First-principles data

Task: estimate the rev-vdW-DF2 result for Zr in place of one Ni atom in the top plane of the Ni-terminated δ-Ni2Si(100) surface (axes b < a < c).
Answer: height of Zr relative to the top atomic plane of the clean surface 0.48 Å, Zr offset from the lattice site 0.51 Å, Zr–Si NN distance 2.63 Å, Zr–Ni NN distance 2.64 Å, Bader charge on Zr 1.27 e and largest shift in a host atom's position 0.48 Å